Crystal	Symmetry	Functional	Result
YZrFe4Si4	P4/mmm	r²SCAN	reflectance (λ = 450 nm) 42 %; reflectance (λ = 550 nm) 48 %; reflectance (λ = 633 nm) 51 %; reflectance (λ = 650 nm) 51 %
RhSc2Y	Immm	r²SCAN	mean Bader effective charge Q_B of Y 0.84 e; mean Bader effective charge Q_B of Sc 0.97 e; mean Bader effective charge Q_B of Rh -2.77 e
Ga2AgSc	P4/mmm	r²SCAN	Sc 3d partial density of states at the Fermi level per eV per Sc atom 0.88; Ag 4d partial density of states at the Fermi level per eV per Ag atom 0.11; Ga 4s partial density of states at the Fermi level per eV per Ga atom 0.041; Ga 4p partial density of states at the Fermi level per eV per Ga atom 0.32
AlPt5Sc2	Pbam	r²SCAN	Fermi-level DOS including spin-orbit effects 0.58 per eV per atom; cohesive energy per atom with spin-orbit coupling (SOC) 5.84 eV atom⁻¹
VCaRbF6	Imma	r²SCAN+U	energy above the convex hull 31 meV/atom; density 3.42 g/cm³
LaNiGa3	I-4m2	r²SCAN	σ_abs/V for a small spherical nanoparticle in water at λ = 400–700 nm 14 μm²/μm³; σ_abs/V for a small spherical nanoparticle in water at λ = 700–1350 nm 7.2 μm²/μm³
Cs2CaYbBi2	P-4m2	r²SCAN+rVV10	effective mass of conduction electrons within the a–b plane 0.30 m_e; c-axis electron effective mass 0.43 m_e
SrMn2AsP	I4mm	r²SCAN	separation of the two highest valence bands in the VBM spin channel 0.16 eV
Al3PtY2	R-3m	r²SCAN	bulk modulus B 105 GPa
Fe4Ni15Al	P4/mmm	r²SCAN	net magnetization 1.19 T; electron spin polarisation at ε_F -49 %
Au2CuTi2	C2/m	r²SCAN	largest local spin moment inside an integration sphere 0.70 μB
Co6Ta5Hf2	R-3m	r²SCAN	Hf 5d partial density of states at the Fermi level per eV per Hf atom 0.74; Ta 5d partial density of states at the Fermi level per eV per Ta atom 0.78; Co 3d partial density of states at the Fermi level per eV per Co atom 0.78
IrRhTaMg	I-4m2	r²SCAN	ε″ (interband, 0.5 eV) 25; ε″ (interband, 0.75 eV) 25; ε″ (interband, 1 eV) 21; ε″ (interband, 1.25 eV) 19; ε″ (interband, 1.5 eV) 19; ε″ (interband, 2 eV) 23
Na2AcIO6	P21/c	r²SCAN shifted to the HSE06 gap	refractive index (589 nm, 52° from c) 1.81; n(589 nm) at 17° from the a axis 1.82; b-axis refractive index at 589 nm 1.83
Sr2Ni(SeO3)3	P-1	r²SCAN+U	largest local spin moment inside an integration sphere 1.70 μB
Al6Ni6Ti	Immm	r²SCAN	ħω_p 2.98 eV; rms band velocity at the Fermi level 2.89 ×10⁵ m/s; figure of merit ρ_0λ 18.7 ×10⁻¹⁶ Ω m²; ħω_p,min 2.35 eV; maximum plasma frequency 3.89 eV; ρλ product along the best axis 12.5 ×10⁻¹⁶ Ω m²